r2SCAN meta-GGA predicts that CoGa2 in P4/mmm (-2% biaxial strain in the (110) plane) has an a-axis length of 4.088 Å, a lattice constant c of 2.572 Å, a volumetric mass density of 7.669 g/cm^3, an average distance from each atom to its closest neighbor of 2.415 Å, a shortest center-to-vertex distance in the Co coordination polyhedron of 2.415 Å and a longest Co bond length in the first coordination shell of 2.572 Å.